Simulation summary

Mo2VReS8 (space group Imm2), +2.4% biaxial strain in the (010) plane, other dimensions held by r2SCAN+rVV10 (remark: doubtful: the gap is so narrow that the bands may be inverted) → mean electron mass 0.77 electron masses
ZrTi2GeO8 (space group Cm), at 5 GPa by PBEsol → mean electron mass 1.05 electron masses